Calculated properties

When BaSr2LaIn4 (I4/mmm, no. 139) is calculated with DFT (r2SCAN), the E_form is -0.56 eV per atom. When the (010) face of Y6BSe3S2 (C2/m, no. 12) (thickness t = 11.7 Å) is calculated with hybrid DFT (HSE06), the theoretical VBM–CBM gap is 0.00 eV. When the (100) face of Sr4Sb2N (I4/mmm, no. 139) (thickness t = 5.0 Å) is calculated with DFT (r2SCAN), the surface energy γ is 0.61 J m⁻². We ran DFT (r2SCAN) on the (110) face of IrPt4Ni5 (P4/mmm, no. 123) (thickness t = 7.6 Å) and found that its nearest-neighbor distance averaged over all atoms is 2.554 Å, its film thickness (nucleus to nucleus) is 5.719 Å and its closest atom–atom distance is 2.487 Å.